Computed values

crystal; space group; functional; result
Lu6Co2Ga; Immm; r2SCAN; "Bader volume averaged over Lu sites 19.6 Å³; Bader volume averaged over Co sites 23.9 Å³; Bader volume averaged over Ga sites 33.0 Å³"
hexagonal RhTa3S6; P6322, No. 182; r2SCAN; "Bader volume averaged over Rh sites 14.4 Å³; Bader volume averaged over Ta sites 13.0 Å³; Bader volume averaged over S sites 20.0 Å³"
Rb3LaDy2Te6; C2/m; r2SCAN+rVV10; "Bader volume averaged over Rb sites 29.8 Å³; Bader volume averaged over La sites 23.6 Å³; Bader volume averaged over Dy sites 18.2 Å³; Bader volume averaged over Te sites 50.8 Å³"
orthorhombic CoNi2Pt6; Fmmm, No. 69; r2SCAN; "Bader volume averaged over Co sites 9.5 Å³; Bader volume averaged over Ni sites 9.8 Å³; Bader volume averaged over Pt sites 16.1 Å³"
hexagonal Rb3NbBr8; P63mc, No. 186; r2SCAN+rVV10; "Bader volume averaged over Rb sites 29.4 Å³; Bader volume averaged over Nb sites 12.2 Å³; Bader volume averaged over Br sites 38.6 Å³"
monoclinic Mg2Pt3O8; C2/m, No. 12; r2SCAN; "Bader volume averaged over Mg sites 5.3 Å³; Bader volume averaged over Pt sites 12.7 Å³; Bader volume averaged over O sites 12.8 Å³"
cubic NiPtCuIn; F-43m, No. 216; r2SCAN; "Bader volume averaged over Ni sites 12.5 Å³; Bader volume averaged over Pt sites 19.5 Å³; Bader volume averaged over Cu sites 11.6 Å³; Bader volume averaged over In sites 14.0 Å³"
ZrCo2Al5; I4/mmm; r2SCAN; "Bader volume averaged over Zr sites 16.4 Å³; Bader volume averaged over Co sites 21.1 Å³; Bader volume averaged over Al sites 11.2 Å³"
trigonal SrHgPaCl6; P-31c, No. 163; r2SCAN+rVV10; "Bader volume averaged over Sr sites 19.6 Å³; Bader volume averaged over Hg sites 45.1 Å³; Bader volume averaged over Pa sites 19.9 Å³; Bader volume averaged over Cl sites 36.2 Å³"
orthorhombic Ba3MgZn7; Cmcm, No. 63; r2SCAN; "Bader volume averaged over Ba sites 32.0 Å³; Bader volume averaged over Mg sites 10.0 Å³; Bader volume averaged over Zn sites 27.9 Å³"
triclinic PtSi4P4; P1, No. 1; r2SCAN; "Bader volume averaged over Pt sites 23.7 Å³; Bader volume averaged over Si sites 10.2 Å³; Bader volume averaged over P sites 24.2 Å³"
orthorhombic Eu2Re2O7; Ima2, No. 46; r2SCAN; "Bader volume averaged over Eu sites 16.4 Å³; Bader volume averaged over Re sites 11.0 Å³; Bader volume averaged over O sites 12.5 Å³"
rhombohedral LaMgAg2Au4; R-3m, No. 166; r2SCAN; "Bader volume averaged over La sites 21.1 Å³; Bader volume averaged over Mg sites 5.8 Å³; Bader volume averaged over Ag sites 18.3 Å³; Bader volume averaged over Au sites 24.9 Å³"
tetragonal Au6Zn; P4/mmm, No. 123; r2SCAN; "Bader volume averaged over Au sites 19.6 Å³; Bader volume averaged over Zn sites 11.3 Å³"
orthorhombic BaSrSnSe4; Ama2, No. 40; r2SCAN+rVV10; "Bader volume averaged over Ba sites 27.2 Å³; Bader volume averaged over Sr sites 21.4 Å³; Bader volume averaged over Sn sites 20.1 Å³; Bader volume averaged over Se sites 38.7 Å³"
orthorhombic MnVF4; Cmmm, No. 65; r2SCAN+U; "Bader volume averaged over Mn sites 10.1 Å³; Bader volume averaged over V sites 10.7 Å³; Bader volume averaged over F sites 14.1 Å³"